Relaxed structures from a DFT study of Al(CH3)2 adsorbed on Al/Ni-terminated NiAl(110) precovered with 1.2 iPr-amd per nm²

They can include metastable forms and reference structures, such as a clean host or a free molecule. Learned potentials proposed many of the starting structures, and made any amorphous part.

A slab (Al57C18H40N4Ni56), relaxed in rev-vdW-DF2 with the first 56 atoms held:
175
Lattice="14.112 0 0 -4.704 11.6418 0 0 0 25" pbc="T T F"
Ni 0 0 6
Ni 7.056 0 6
Al 4.704 0.832 6
Al 11.76 0.832 6
Ni 2.352 1.663 6
Ni 9.408 1.663 6
Al 0 2.495 6
Al 7.056 2.495 6
Ni 4.704 3.326 6
Ni 11.76 3.326 6
Al 2.352 4.158 6
Al 9.408 4.158 6
Ni 0 4.989 6
Ni 7.056 4.989 6
Al -2.352 5.821 6
Al 4.704 5.821 6
Ni 2.352 6.652 6
Ni 9.408 6.652 6
Al 0 7.484 6
Al 7.056 7.484 6
Ni -2.352 8.316 6
Ni 4.704 8.316 6
Al 2.352 9.147 6
Al 9.408 9.147 6
Ni 0 9.979 6
Ni 7.056 9.979 6
Al -2.352 10.81 6
Al 4.704 10.81 6
Ni 3.528 0 8.037
Ni 10.584 0 8.037
Al 1.176 0.832 8.037
Al 8.232 0.832 8.037
Ni 5.88 1.663 8.037
Ni 12.936 1.663 8.037
Al 3.528 2.495 8.037
Al 10.584 2.495 8.037
Ni 1.176 3.326 8.037
Ni 8.232 3.326 8.037
Al -1.176 4.158 8.037
Al 5.88 4.158 8.037
Ni 3.528 4.989 8.037
Ni 10.584 4.989 8.037
Al 1.176 5.821 8.037
Al 8.232 5.821 8.037
Ni -1.176 6.652 8.037
Ni 5.88 6.652 8.037
Al 3.528 7.484 8.037
Al 10.584 7.484 8.037
Ni 1.176 8.316 8.037
Ni 8.232 8.316 8.037
Al -1.176 9.147 8.037
Al 5.88 9.147 8.037
Ni -3.528 9.979 8.037
Ni 3.528 9.979 8.037
Al 1.176 10.81 8.037
Al 8.232 10.81 8.037
Al 11.758 0.824 10.05
Ni 2.344 1.671 10.003
Ni 9.397 1.684 10.027
Ni 4.721 3.337 10.038
Ni 11.757 3.328 10.038
Ni -0.017 4.979 10.041
Ni 7.055 4.99 10.036
Ni 2.359 6.648 10.005
Ni 9.418 6.63 10.02
Al 7.054 7.493 10.047
Al 9.417 9.142 10.049
Al 2.358 9.159 10.039
Al -2.357 10.801 10.041
Ni 7.03 0.014 10.073
Al 4.702 0.831 10.093
Al 0.002 2.494 10.056
Al 7.072 2.513 10.053
Al 2.351 4.16 10.062
Al 9.407 4.158 10.055
Al 4.701 5.824 10.056
Al 11.743 5.802 10.056
Al 0.001 7.482 10.089
Ni -2.327 8.303 10.072
Ni 4.727 8.339 10.072
Al 4.694 10.818 10.057
Ni 9.383 11.622 10.069
Ni -0.001 9.979 10.195
Ni 7.056 9.98 10.18
Ni 10.567 0.008 11.942
Ni 1.256 8.334 11.942
Ni 8.252 8.312 11.928
Ni 12.941 1.643 11.957
Ni 5.929 1.738 11.96
Ni 1.166 3.329 11.985
Ni 8.269 3.376 12.048
Ni 3.538 4.989 11.985
Ni -1.22 6.575 11.962
Ni 5.871 6.68 11.959
Ni -3.516 9.963 11.964
Ni 3.508 9.992 11.971
Ni -1.259 11.621 11.95
Al 1.172 0.837 12.133
Al 3.515 2.501 12.119
Al 10.611 2.452 12.141
Ni 10.54 4.938 12.052
Al 1.189 5.819 12.132
Al 8.202 5.869 12.13
Al 3.529 7.479 12.139
Al 8.249 0.847 12.172
Al -1.192 4.119 12.204
Al 5.895 4.196 12.196
Al 10.565 7.461 12.16
Al -1.168 9.115 12.394
Al 1.16 10.829 12.404
Al 5.904 9.173 12.48
Al 8.217 10.798 12.48
H 5.652 1.341 13.974
H -0.916 6.976 13.992
Al 9.366 4.175 14.182
H 0.114 0.4 14.331
H 4.237 8.556 14.326
N -0.59 8.97 14.291
N 0.475 11.018 14.267
N 6.123 9.314 14.435
N 8.053 10.633 14.437
H -3.39 10.011 14.727
H 5.669 6.635 14.793
C 5.417 0.711 14.873
H 3.296 1.186 14.859
H 10.384 1.812 14.942
H 8.294 6.546 14.907
C -0.782 7.627 14.897
H 1.362 7.294 15.033
C -0.041 9.989 14.962
H -2.949 7.747 15.082
C 4.985 8.665 15.14
C 7.121 9.925 15.093
C 9.115 11.4 15.142
H 7.544 0.437 15.195
C 10.108 2.774 15.399
C 8.608 5.598 15.37
C 4.183 1.38 15.482
H 4.345 2.47 15.507
H 0.358 5.955 15.637
C 0.448 7.053 15.6
C 5.263 7.239 15.619
C -3.813 10.545 15.594
C 6.668 0.821 15.741
C -2.079 7.439 15.682
H 12.41 1.253 15.871
H 11.005 3.183 15.899
H 7.734 5.18 15.903
H -2.198 6.368 15.913
H 4.317 6.773 15.942
H 4.278 10.59 15.876
H 6.855 1.884 15.964
H -3.026 11.197 16.007
H 9.374 5.832 16.131
C 13.349 0.778 16.186
H 9.359 2.573 16.186
H 3.202 9.215 16.21
C 4.256 9.532 16.174
H 0 1.568 16.265
H 10.037 9.8 16.359
H 3.96 1.064 16.512
H 5.971 7.187 16.459
C 0.041 9.97 16.469
H 0.568 7.408 16.633
H -2.109 7.994 16.632
C 7.191 9.816 16.6
H 6.589 0.281 16.695
H 1.054 9.673 16.782
H 6.76 8.874 16.943
H -0.677 9.274 16.908
H 8.224 9.858 16.949
H -0.145 10.963 16.884
H 6.64 10.641 17.073
H 13.212 0.354 17.19
H 4.661 9.443 17.191

A slab (Al57C18H40N4Ni56), relaxed in rev-vdW-DF2 with the first 56 atoms held:
175
Lattice="14.112 0 0 -4.704 11.6418 0 0 0 25" pbc="T T F"
Ni 0 0 6
Ni 7.056 0 6
Al 4.704 0.832 6
Al 11.76 0.832 6
Ni 2.352 1.663 6
Ni 9.408 1.663 6
Al 0 2.495 6
Al 7.056 2.495 6
Ni 4.704 3.326 6
Ni 11.76 3.326 6
Al 2.352 4.158 6
Al 9.408 4.158 6
Ni 0 4.989 6
Ni 7.056 4.989 6
Al -2.352 5.821 6
Al 4.704 5.821 6
Ni 2.352 6.652 6
Ni 9.408 6.652 6
Al 0 7.484 6
Al 7.056 7.484 6
Ni -2.352 8.316 6
Ni 4.704 8.316 6
Al 2.352 9.147 6
Al 9.408 9.147 6
Ni 0 9.979 6
Ni 7.056 9.979 6
Al -2.352 10.81 6
Al 4.704 10.81 6
Ni 3.528 0 8.037
Ni 10.584 0 8.037
Al 1.176 0.832 8.037
Al 8.232 0.832 8.037
Ni 5.88 1.663 8.037
Ni 12.936 1.663 8.037
Al 3.528 2.495 8.037
Al 10.584 2.495 8.037
Ni 1.176 3.326 8.037
Ni 8.232 3.326 8.037
Al -1.176 4.158 8.037
Al 5.88 4.158 8.037
Ni 3.528 4.989 8.037
Ni 10.584 4.989 8.037
Al 1.176 5.821 8.037
Al 8.232 5.821 8.037
Ni -1.176 6.652 8.037
Ni 5.88 6.652 8.037
Al 3.528 7.484 8.037
Al 10.584 7.484 8.037
Ni 1.176 8.316 8.037
Ni 8.232 8.316 8.037
Al -1.176 9.147 8.037
Al 5.88 9.147 8.037
Ni -3.528 9.979 8.037
Ni 3.528 9.979 8.037
Al 1.176 10.81 8.037
Al 8.232 10.81 8.037
Al 11.759 0.823 10.05
Ni 2.345 1.67 10.004
Ni 9.398 1.683 10.027
Ni 4.722 3.336 10.038
Ni 11.758 3.327 10.038
Ni -0.016 4.978 10.04
Ni 7.056 4.989 10.036
Ni 2.36 6.647 10.005
Ni 9.418 6.63 10.02
Al 7.054 7.493 10.047
Al 9.418 9.141 10.049
Al 2.359 9.159 10.039
Al -2.357 10.8 10.041
Ni 7.031 0.013 10.073
Al 4.703 0.83 10.093
Al 0.002 2.493 10.056
Al 7.073 2.512 10.053
Al 2.352 4.159 10.062
Al 9.408 4.157 10.055
Al 4.701 5.824 10.056
Al 11.744 5.802 10.055
Al 0.001 7.482 10.089
Ni -2.326 8.303 10.072
Ni 4.728 8.338 10.071
Al 4.695 10.817 10.056
Ni 9.383 11.621 10.069
Ni 0 9.978 10.195
Ni 7.057 9.979 10.18
Ni 10.568 0.006 11.943
Ni 1.257 8.332 11.942
Ni 8.253 8.311 11.928
Ni 12.942 1.642 11.957
Ni 5.93 1.737 11.961
Ni 1.167 3.328 11.986
Ni 8.271 3.376 12.048
Ni 10.542 4.938 12.05
Ni 3.539 4.987 11.985
Ni -1.219 6.575 11.962
Ni 5.872 6.678 11.959
Ni -3.515 9.962 11.965
Ni 3.511 9.991 11.972
Ni -1.257 11.62 11.951
Al 1.173 0.836 12.133
Al 3.516 2.499 12.121
Al 10.613 2.45 12.141
Al 1.19 5.818 12.131
Al 8.203 5.867 12.13
Al 3.531 7.479 12.139
Al 8.251 0.847 12.172
Al -1.191 4.118 12.204
Al 5.896 4.195 12.196
Al 10.566 7.461 12.16
Al -1.166 9.114 12.396
Al 1.162 10.827 12.403
Al 5.904 9.171 12.483
Al 8.217 10.796 12.481
H 5.67 1.334 13.978
H -0.915 6.974 13.992
Al 9.379 4.178 14.181
H 0.113 0.397 14.331
H 4.25 8.525 14.333
N -0.582 8.966 14.293
N 0.487 11.013 14.269
N 6.128 9.303 14.439
N 8.053 10.629 14.439
H -3.39 10.007 14.722
H 5.703 6.618 14.783
C 5.438 0.702 14.877
H 3.319 1.19 14.872
H 10.405 1.816 14.936
H 8.315 6.55 14.912
C -0.776 7.624 14.897
H 1.368 7.286 15.028
C -0.028 9.983 14.963
H -2.942 7.746 15.087
C 5 8.638 15.145
C 7.125 9.917 15.096
C 9.117 11.396 15.142
H 7.564 0.417 15.189
C 10.121 2.775 15.396
C 8.626 5.6 15.373
C 4.209 1.375 15.493
H 4.377 2.464 15.524
H 0.363 5.947 15.629
C 0.455 7.045 15.596
C 5.296 7.213 15.615
C -3.809 10.541 15.589
C 6.693 0.805 15.739
C -2.071 7.439 15.687
H 12.414 1.248 15.877
H 11.013 3.186 15.902
H 7.752 5.183 15.904
H -2.19 6.369 15.922
H 4.357 6.736 15.942
H 4.266 10.549 15.892
H 6.887 1.867 15.963
H -3.02 11.193 16
H 9.393 5.829 16.134
C 13.353 0.772 16.189
H 9.368 2.566 16.177
H 3.215 9.154 16.229
C 4.263 9.49 16.186
H 0.005 1.562 16.267
H 6.011 7.164 16.449
H 10.044 9.796 16.355
H 3.987 1.055 16.522
C 0.062 9.96 16.47
H 0.578 7.396 16.63
H -2.097 7.998 16.634
C 7.198 9.807 16.602
H 6.616 0.265 16.693
H 1.076 9.66 16.776
H 6.774 8.863 16.947
H -0.655 9.265 16.911
H -0.12 10.952 16.889
H 8.231 9.858 16.951
H 6.641 10.629 17.076
H 13.218 0.348 17.192
H 4.677 9.404 17.2

A slab (Al57C18H40N4Ni56), relaxed in rev-vdW-DF2 with the first 56 atoms held:
175
Lattice="14.112 0 0 -4.704 11.6418 0 0 0 25" pbc="T T F"
Ni 0 0 6
Ni 7.056 0 6
Al 4.704 0.832 6
Al 11.76 0.832 6
Ni 2.352 1.663 6
Ni 9.408 1.663 6
Al 0 2.495 6
Al 7.056 2.495 6
Ni 4.704 3.326 6
Ni 11.76 3.326 6
Al 2.352 4.158 6
Al 9.408 4.158 6
Ni 0 4.989 6
Ni 7.056 4.989 6
Al -2.352 5.821 6
Al 4.704 5.821 6
Ni 2.352 6.652 6
Ni 9.408 6.652 6
Al 0 7.484 6
Al 7.056 7.484 6
Ni -2.352 8.316 6
Ni 4.704 8.316 6
Al 2.352 9.147 6
Al 9.408 9.147 6
Ni 0 9.979 6
Ni 7.056 9.979 6
Al -2.352 10.81 6
Al 4.704 10.81 6
Ni 3.528 0 8.037
Ni 10.584 0 8.037
Al 1.176 0.832 8.037
Al 8.232 0.832 8.037
Ni 5.88 1.663 8.037
Ni 12.936 1.663 8.037
Al 3.528 2.495 8.037
Al 10.584 2.495 8.037
Ni 1.176 3.326 8.037
Ni 8.232 3.326 8.037
Al -1.176 4.158 8.037
Al 5.88 4.158 8.037
Ni 3.528 4.989 8.037
Ni 10.584 4.989 8.037
Al 1.176 5.821 8.037
Al 8.232 5.821 8.037
Ni -1.176 6.652 8.037
Ni 5.88 6.652 8.037
Al 3.528 7.484 8.037
Al 10.584 7.484 8.037
Ni 1.176 8.316 8.037
Ni 8.232 8.316 8.037
Al -1.176 9.147 8.037
Al 5.88 9.147 8.037
Ni -3.528 9.979 8.037
Ni 3.528 9.979 8.037
Al 1.176 10.81 8.037
Al 8.232 10.81 8.037
Ni 14.108 0.005 10.045
Ni 2.34 1.649 10.011
Ni 4.719 3.338 10.01
Ni 7.059 4.984 10.046
Al 4.718 5.828 10.042
Ni 9.387 6.653 10.034
Al -0.001 7.488 10.049
Ni -2.369 8.325 10.006
Ni 4.721 8.306 10.007
Ni 7.077 9.977 10.034
Al -2.365 10.802 10.042
Al 4.71 0.837 10.077
Al 11.77 0.851 10.051
Ni 9.4 1.642 10.069
Al -0.01 2.496 10.057
Al 7.067 2.492 10.056
Ni 11.768 3.346 10.075
Al 9.397 4.136 10.05
Al 2.348 4.151 10.077
Al 11.757 5.819 10.073
Ni 2.339 6.633 10.067
Al 7.058 7.484 10.057
Al 2.355 9.144 10.05
Al 9.406 9.145 10.061
Ni 0.014 9.999 10.068
Al 4.705 10.811 10.075
Ni -0.004 4.992 10.188
Ni 2.357 11.638 10.191
Ni 3.586 5.01 11.943
Ni -1.17 6.697 11.948
Ni -1.232 11.62 11.943
Ni 10.623 0.023 11.955
Ni 5.912 1.704 11.959
Ni 12.944 1.698 12.008
Ni 1.151 3.279 11.959
Ni 8.223 3.286 12.009
Ni 10.541 4.961 11.951
Ni 5.883 6.641 11.98
Ni 1.177 8.317 11.962
Ni 8.227 8.308 12.047
Ni 3.516 9.938 11.957
Ni -3.53 9.993 11.98
Al 3.532 2.494 12.125
Al 8.235 5.799 12.15
Al 3.545 7.501 12.129
Al 10.57 7.486 12.128
Al -1.194 9.128 12.129
Al 5.892 9.15 12.121
Al 1.165 0.837 12.207
Al 10.582 2.49 12.18
Al 5.89 4.149 12.209
Al 8.23 10.827 12.153
Al 1.2 5.82 12.365
Al 1.154 10.806 12.382
Al 8.227 0.793 12.492
Al -1.161 4.19 12.466
H 10.982 5.102 14.031
H -0.859 11.233 14.049
H 3.179 5.484 14.073
H 5.461 11.557 14.139
N -1.108 5.009 14.304
N 1.154 5.469 14.297
N 1.162 11.193 14.32
N 3.429 11.638 14.329
Al 8.162 8.265 14.384
H 4.757 9.283 14.693
C 11.663 5.152 14.921
C 2.484 5.488 14.95
H -2.378 7.326 14.931
C -0.184 11.194 14.941
C 0.011 5.327 14.974
H -0.282 9.023 14.983
C 2.279 11.426 15.003
C 4.744 11.434 14.987
H 2.549 3.333 15.097
H 7.82 5.747 15.135
H 2.516 7.658 15.107
H 4.527 1.7 15.216
H 11.473 3.026 15.227
H 8.482 10.774 15.16
H 6.392 6.737 15.428
C 7.496 6.742 15.485
C 8.812 9.78 15.506
H 9.916 9.792 15.46
C 4.973 10.009 15.493
C 11.35 6.506 15.557
H 10.255 6.609 15.629
C -0.536 9.876 15.635
C 4.148 0.805 15.732
H 9.5 1.85 15.663
C 2.845 4.205 15.698
C 2.816 6.78 15.703
H 3.05 0.88 15.775
C 11.26 3.955 15.773
H 3.938 4.169 15.837
H -1.619 9.846 15.835
H 6.027 9.899 15.796
H 3.905 6.834 15.863
C 9.847 0.866 16.002
H 10.177 4 15.972
H 10.945 0.896 16.08
H 4.354 9.735 16.359
C -0.018 5.59 16.461
H 7.782 6.847 16.546
C 2.255 11.521 16.511
H -2.364 6.628 16.573
H -0.083 6.676 16.638
H -0.012 9.733 16.594
H 8.517 9.665 16.564
H 11.777 3.901 16.743
H 2.386 4.111 16.693
H 2.33 6.848 16.687
H 4.521 0.812 16.765
H 6.956 0.941 16.805
H 0.898 5.237 16.937
H 1.375 11.04 16.938
H 9.45 0.687 17.01
H -0.864 5.108 16.952
H 3.14 11.064 16.956

A slab (Al57C18H40N4Ni56), relaxed in rev-vdW-DF2 with the first 56 atoms held:
175
Lattice="14.112 0 0 -4.704 11.6418 0 0 0 25" pbc="T T F"
Ni 0 0 6
Ni 7.056 0 6
Al 4.704 0.832 6
Al 11.76 0.832 6
Ni 2.352 1.663 6
Ni 9.408 1.663 6
Al 0 2.495 6
Al 7.056 2.495 6
Ni 4.704 3.326 6
Ni 11.76 3.326 6
Al 2.352 4.158 6
Al 9.408 4.158 6
Ni 0 4.989 6
Ni 7.056 4.989 6
Al -2.352 5.821 6
Al 4.704 5.821 6
Ni 2.352 6.652 6
Ni 9.408 6.652 6
Al 0 7.484 6
Al 7.056 7.484 6
Ni -2.352 8.316 6
Ni 4.704 8.316 6
Al 2.352 9.147 6
Al 9.408 9.147 6
Ni 0 9.979 6
Ni 7.056 9.979 6
Al -2.352 10.81 6
Al 4.704 10.81 6
Ni 3.528 0 8.037
Ni 10.584 0 8.037
Al 1.176 0.832 8.037
Al 8.232 0.832 8.037
Ni 5.88 1.663 8.037
Ni 12.936 1.663 8.037
Al 3.528 2.495 8.037
Al 10.584 2.495 8.037
Ni 1.176 3.326 8.037
Ni 8.232 3.326 8.037
Al -1.176 4.158 8.037
Al 5.88 4.158 8.037
Ni 3.528 4.989 8.037
Ni 10.584 4.989 8.037
Al 1.176 5.821 8.037
Al 8.232 5.821 8.037
Ni -1.176 6.652 8.037
Ni 5.88 6.652 8.037
Al 3.528 7.484 8.037
Al 10.584 7.484 8.037
Ni 1.176 8.316 8.037
Ni 8.232 8.316 8.037
Al -1.176 9.147 8.037
Al 5.88 9.147 8.037
Ni -3.528 9.979 8.037
Ni 3.528 9.979 8.037
Al 1.176 10.81 8.037
Al 8.232 10.81 8.037
Ni 2.378 1.661 10.047
Ni 9.412 1.655 10.021
Al 7.053 2.501 10.048
Al 2.351 4.162 10.047
Al 9.413 4.16 10.043
Ni 9.416 6.661 10.022
Al 7.07 7.487 10.043
Ni -2.358 8.323 10.023
Ni 4.711 8.329 10.022
Ni 0.008 9.974 10.021
Al -2.363 10.803 10.05
Ni 2.365 11.622 10.028
Ni 9.389 11.638 10.026
Al 4.704 0.827 10.062
Al 11.745 0.826 10.058
Al -0.001 2.49 10.065
Ni 11.782 3.331 10.095
Ni 7.032 4.979 10.079
Al 4.697 5.825 10.054
Al 11.758 5.816 10.056
Ni 2.324 6.661 10.062
Al -0.002 7.48 10.08
Al 2.37 9.155 10.066
Al 9.409 9.152 10.064
Ni 7.05 9.991 10.058
Al 4.705 10.809 10.055
Ni 4.704 3.329 10.175
Ni -0.007 4.98 10.182
Ni 5.898 1.647 11.934
Ni 1.238 3.297 11.941
Ni 8.232 3.348 11.949
Ni 3.478 5.026 11.946
Ni 5.896 6.655 11.937
Ni -1.203 11.623 11.949
Ni 12.915 1.634 11.956
Ni 10.584 4.981 11.967
Ni -1.227 6.657 11.952
Ni 1.212 8.336 11.965
Ni 8.246 8.32 11.981
Ni -3.528 9.976 11.989
Ni 5.834 11.614 12.041
Al 1.155 0.826 12.127
Al 8.209 0.88 12.131
Al 10.55 2.472 12.148
Al 8.259 5.836 12.132
Al 3.561 7.502 12.145
Al 5.905 9.104 12.144
Ni 3.586 10.014 12.058
Al 10.581 7.483 12.201
Al -1.169 9.145 12.166
Al 1.181 10.809 12.172
Al 8.227 10.807 12.195
Al 3.569 2.535 12.444
Al -1.172 4.13 12.441
Al 5.872 4.174 12.43
Al 1.129 5.781 12.431
H 3.07 0.668 14.105
H 1.522 7.679 14.098
H 7.193 5.468 14.249
Al 4.734 10.885 14.182
H 11.526 2.95 14.304
N 0.648 5.856 14.345
N 4.077 2.422 14.355
N 5.697 4.091 14.388
N -0.963 4.176 14.402
H 7.597 1.091 14.888
H 13.316 1.451 14.894
C 3.384 1.273 14.991
H 1.488 2.319 15.024
C 4.913 3.221 15.037
C -0.133 5.009 15.038
H 3.222 6.072 14.995
C 1.282 7.037 14.983
H 6.59 9.1 14.95
C 12.194 3.293 15.122
C 6.638 5 15.09
H 5.41 6.775 15.053
H 5.223 0.151 15.294
H 8.152 3.468 15.329
H -0.625 8.019 15.344
C 8.297 0.389 15.367
C 5.912 9.835 15.406
C 2.634 6.751 15.633
C 2.078 1.662 15.682
C 12.777 1.996 15.683
H 10.912 4.962 15.663
H 3.199 7.692 15.741
C 4.25 0.293 15.787
C 5.997 6.2 15.783
C 0.362 7.925 15.823
H -0.967 10.96 15.804
H 1.484 0.756 15.883
C 7.731 4.307 15.903
H 0.806 8.932 15.877
H 6.54 10.568 15.946
H 8.96 0.972 16.032
H 11.948 1.356 16.027
H 3.001 11.355 16.011
C 11.249 4.006 16.092
H 8.536 5.034 16.082
H 10.365 3.371 16.239
H 6.792 6.86 16.164
H 5.298 9.314 16.162
H -0.655 2.145 16.533
C 4.984 3.116 16.543
C -0.052 4.995 16.548
H 2.229 2.183 16.64
H 5.342 5.942 16.627
H 2.556 6.3 16.634
H 4.423 0.593 16.829
H 5.766 2.4 16.835
H 7.399 3.934 16.881
H -0.217 3.986 16.933
H 0.931 5.331 16.886
H 0.227 7.571 16.853
H 4.035 2.776 16.961
H 5.229 4.08 16.993
H -0.811 5.653 16.994
H 11.686 4.19 17.081
